Calculated properties

- Rh1 Ru5 Ta6, (100)-oriented film, ~12 Å thick ({110} of the parent tetragonal lattice), outermost Ru replaced by Fe: HSE03 density of electronic states g(E) within roughly 0.2 eV on either side of the Fermi level 0.641 states/eV per atom, spin polarisation near the Fermi level -10.38 %, largest local magnetic moment (spin contribution) 2.682 μ_B
- Au1 Mg1 Y2 in No. 123: r²SCAN+D3(BJ)-ATM density of electronic states g(E) within roughly 0.2 eV on either side of the Fermi level 0.743 states/eV per atom, avg. Fermi velocity v_F 3.794 10⁵ m/s
- (100) Ni2 P2 Sc1 surface in No. 139, film thickness 5.6 Å: r²SCAN density of electronic states g(E) within roughly 0.2 eV on either side of the Fermi level 0.636 states/eV per atom
- (010) Ag1 Sr2 Zn1 surface in No. 38, film thickness 6.8 Å: optB88-vdW density of electronic states g(E) within roughly 0.2 eV on either side of the Fermi level 0.647 states/eV per atom
- Ca4 N1 Sn2, (001)-oriented film, thickness ≈ 7 Å, indices referred to the ordered cell: r²SCAN density of electronic states g(E) within roughly 0.2 eV on either side of the Fermi level 0.571 states/eV per atom
- (001) Ga2 Ge4 Ir4 Sr1 surface in No. 121, film thickness 4.5 Å: HISS density of electronic states g(E) within roughly 0.2 eV on either side of the Fermi level 0.504 states/eV per atom
- Au1 Ba2 Sr6 in No. 225: HSE03 (remark: doubtful) density of electronic states g(E) within roughly 0.2 eV on either side of the Fermi level 1.132 states/eV per atom
- (001) Ru2 W1 surface in No. 141, film thickness 11.7 Å: HSE density of electronic states g(E) within roughly 0.2 eV on either side of the Fermi level 0.631 states/eV per atom
- ruthenium metal (Ru) in No. 166: AM05 density of electronic states g(E) within roughly 0.2 eV on either side of the Fermi level 0.861 states/eV per atom, avg. Fermi velocity v_F 5.421 10⁵ m/s
- Al1 Ga1 Ge1, (110)-oriented film, roughly 11 angstroms thick, using the ordered phase's crystallographic axes, outermost aluminum atoms replaced by cadmium: GGA-PBEsol density of electronic states g(E) within roughly 0.2 eV on either side of the Fermi level 0.376 states/eV per atom
- Nb2W in I4/mmm, (001) surface, 19.4 Å film: r²SCAN+SOC density of electronic states g(E) within roughly 0.2 eV on either side of the Fermi level 0.968 states/eV per atom
- (11-20) Ni1 Ru1 surface in No. 156, film thickness 7.9 Å: r²SCAN+rVV10 density of electronic states g(E) within roughly 0.2 eV on either side of the Fermi level 1.570 states/eV per atom
- (10-10) Al6 La2 Zn3 surface in No. 189, film thickness 13.4 Å: r²SCAN density of electronic states g(E) within roughly 0.2 eV on either side of the Fermi level 0.483 states/eV per atom
- Ta2MoSi2 in P4/mbm: N12 density of electronic states g(E) within roughly 0.2 eV on either side of the Fermi level 0.591 states/eV per atom
- indium monobismuthide (InBi) in No. 129, (101) surface plane, film thickness 10.4 Å: r²SCAN (remark: doubtful) density of electronic states g(E) within roughly 0.2 eV on either side of the Fermi level 0.231 states/eV per atom
- (100) Sn1 Ti1 Zr1 surface in No. 139, film thickness 7.9 Å: HISS density of electronic states g(E) within roughly 0.2 eV on either side of the Fermi level 0.533 states/eV per atom, spin polarisation near the Fermi level 3.35 %
- (100) Ge1 Ir1 surface in No. 62, film thickness 8.3 Å: r²SCAN density of electronic states g(E) within roughly 0.2 eV on either side of the Fermi level 0.627 states/eV per atom
- (10-10) Al2 Cu3 Ti1 surface in No. 194, film thickness 10.6 Å: r²SCAN density of electronic states g(E) within roughly 0.2 eV on either side of the Fermi level 0.571 states/eV per atom
- Ni2AgSn, (100) film, about 9 Å thick ({0001} on the underlying hexagonal axes), with Sb for the outermost Sn: vdW-DF2 density of electronic states g(E) within roughly 0.2 eV on either side of the Fermi level 0.682 states/eV per atom
- (10-10) Ge2 Mo3 Si1 Ti3 surface in No. 189, film thickness 18.1 Å: r²SCAN density of electronic states g(E) within roughly 0.2 eV on either side of the Fermi level 0.710 states/eV per atom
- (101) Ag4 Cu1 La5 surface in No. 123, film thickness 10.8 Å: GGA-PBEsol density of electronic states g(E) within roughly 0.2 eV on either side of the Fermi level 1.050 states/eV per atom
- V5GaAl2 in I4/mmm: DFT-LDA density of electronic states g(E) within roughly 0.2 eV on either side of the Fermi level 0.858 states/eV per atom
- Al3 Ge2 Sc2, (100)-oriented film, roughly 10 angstroms thick, using the ordered phase's crystallographic axes, outermost aluminum atoms replaced by indium: DFT-LDA density of electronic states g(E) within roughly 0.2 eV on either side of the Fermi level 0.494 states/eV per atom
- Zn2In3 in P4/mbm: r²SCAN+SOC density of electronic states g(E) within roughly 0.2 eV on either side of the Fermi level 0.388 states/eV per atom